mTASK run on tetragonal NaCsBr2 (P4/nmm, tetragonal), at the lattice parameters of CsAgBr2 finished: calculated band gap = 8.44 eV
LDA run on trigonal Hf3SSe2Te3 (P3m1, trigonal), -1.6% isotropic strain within the (0001) plane finished: density of states N(E) averaged over approximately EF ± 0.2 eV = 0.254 states/eV per atom
PBEsol run on monoclinic Au6Ag2GeSb (C2, monoclinic) finished: heat of formation = 0.01 eV atom⁻¹
MACE-MPA-0 (machine-learned potential) run on rhombohedral Ni3PtCo2 (R-3m, rhombohedral) finished: bulk modulus = 213 GPa
DD-r2SCANH run on tetragonal GaHg2NaS4 (I-42m, tetragonal) finished: calculated smallest direct gap = 1.897 eV
rVV10 run on Mo2Re2S5Te3 (P3m1) finished: heat of formation = -0.35 eV atom⁻¹
SCAN+rVV10 run on trigonal IrSeF (P3m1, trigonal) finished: volume = 16.4 Å³ per atom
PET-OMAD-S (machine-learned potential) run on tetragonal V3Te (I-42m, tetragonal) finished: volume = 15.3 Å³ per atom
r2SCAN run on tetragonal tungsten digermanide (I4/mmm, tetragonal), +2.4% isotropic strain within the (110) plane finished: cell parameter a = 3.350 angstrom, c-axis lattice parameter = 8.377 angstrom, volumetric mass density = 11.63 g cm⁻³, ⟨dNN⟩ = 2.693 angstrom, minimum first-shell coordination distance d_min of Ge = 2.693 angstrom, longest Ge bond length in the first coordination shell = 2.840 angstrom; vs experiment: WGe2 (MoSi2 type, I4/mmm): a = 3.337, c = 8.276 Å (W-rich limit of homogeneity range, quenched from 77 kbar synthesis, X-ray powder diffraction); unstrained WGe2 (MoSi2 type, I4/mmm): density = 12.1 g/cm³ (X-ray density, Ge-rich limit of homogeneity range, X-ray powder diffraction)
PET-MAD-S 1.6 (machine-learned potential) run on Ga6As3P2Sb (Cm), +3% uniaxial strain along [001], other dimensions held finished: ΔE vs. the undeformed cell = 8.870 meV/atom, uniaxial stress (tension positive) = 3.985 GPa
LDA run on orthorhombic Ga2Cu3Au3 (Pmmm, orthorhombic) finished: density of states N(E) averaged over approximately EF ± 0.2 eV = 0.275 states/eV per atom
r2SCAN+SOC run on TaSi7C3Ge5 (R3m) finished: density of states N(E) averaged over approximately EF ± 0.4 eV = 0.170 states/eV per atom
HSE06 run on trigonal Hf2C (P-3m1, trigonal) finished: heat of formation = -0.73 eV atom⁻¹
r2SCAN+rVV10 run on monoclinic Sn2SeTe (Cm, monoclinic) finished: volumetric mass density = 6.151 g cm⁻³, ⟨dNN⟩ = 2.801 angstrom, cell parameter a = 11.97 angstrom, b lattice parameter = 4.323 angstrom, c-axis lattice parameter = 4.635 angstrom, β angle of the conventional unit cell = 91.73 °
r2SCAN run on orthorhombic ZnIn2N (Cmcm, orthorhombic) finished: heat of formation = 0.22 eV atom⁻¹
r2SCAN run on VFe2Sn3 (Cmmm) finished: magnetic moment = 1.05 μB per atom
MACE-MPA-0 (machine-learned potential) run on InF, sheet (remark: doubtful: it relaxed to a cell whose proportions differ from the given one's by over 8%) finished: in-plane ⟨Y2D⟩ = 15.48 N/m
vdW-DF2 run on Ti2InGe (P4/mmm) finished: heat of formation = -0.09 eV atom⁻¹
HSE06+D3 run on GaCl3 (P-1), at 2 GPa finished: calculated smallest direct gap = 5.384 eV, median photon energy hν for optical transitions = 11.01 eV
HSE06 run on cubic Pb4Pd7NiHf4 (P-43m, cubic) finished: calculated band gap = 0.00 eV
PBEsol run on tetragonal Pd6MnTa (P4/mmm, tetragonal) finished: volumetric mass density = 12.39 g cm⁻³, ⟨dNN⟩ = 2.735 angstrom, cell parameter a = 5.501 angstrom, c-axis lattice parameter = 3.872 angstrom, ⟨dNN⟩ (Pd site, 12-fold coordination) = 2.746 angstrom
SevenNet-0 (machine-learned potential) run on orthorhombic Cu2Ag2EuBaGe4 (C222, orthorhombic) finished: volume = 20.9 Å³ per atom
r2SCAN run on tetragonal Ga2Al2ScN5 (I-4m2, tetragonal), +1% isotropic strain within the (001) plane finished: calculated smallest direct gap = 2.981 eV
PBEsol+D3(BJ)-ATM run on monoclinic Zn4Au2Sc3 (C2/m, monoclinic) finished: calculated band gap = 0.00 eV